DFT results

P replacing N in AgH4WNS4 [#82] (1/4 substitution) was studied in N12 (remark: doubtful: it includes the strain energy of another functional's geometry), where its energy of substitution equals 2.31 eV. Within HSE06 hybrid DFT, the CsICl6(11-20) surface [#166] (film thickness 15.0 Å) is found to have an ionization energy of 7.70 eV.